[r²SCAN] zircon-type lutetium vanadate (space group I4₁/amd), +0.5% uniaxial strain along [110]: unit-cell edge length a = 7.038 Å, c-axis length = 6.227 Å, crystal density = 6.242 g/cm3, ⟨d_NN⟩ = 1.801 Å, minimum distance from V to its nearest neighbors = 1.711 Å, largest V–ligand distance in the first coordination shell = 1.711 Å; vs measured: LuVO4 (zircon-type, I41/amd): a = 7.024, c = 6.229 Å (single crystal, 296 K, single-crystal X-ray diffraction), density 6.266 g/cm³ (single crystal, 296 K, X-ray density, single-crystal X-ray diffraction)
[HSE] tetragonal Cu₆TaVTe₈ (space group P4̄m2), +2% biaxial strain in the (110) plane: unit-cell edge length a = 8.517 Å, c-axis length = 6.108 Å, crystal density = 6.127 g/cm3, ⟨d_NN⟩ = 2.584 Å, minimum distance from Ta to its nearest neighbors = 2.637 Å, largest Ta–ligand distance in the first coordination shell = 3.054 Å
[GGA-PBEsol] rhombohedral Cu₄Sn (space group R3̄m): unit-cell edge length a = 2.869 Å, c-axis length = 30.17 Å, crystal density = 8.639 g/cm3, ⟨d_NN⟩ = 2.545 Å
[GGA-PBEsol] CrPt5 (space group P4/mmm), -0.5% biaxial strain in the (001) plane: unit-cell edge length a = 2.693 Å, c-axis length = 11.83 Å, crystal density = 19.88 g/cm3, ⟨d_NN⟩ = 2.647 Å, minimum distance from Pt to its nearest neighbors = 2.601 Å, largest Pt–ligand distance in the first coordination shell = 2.835 Å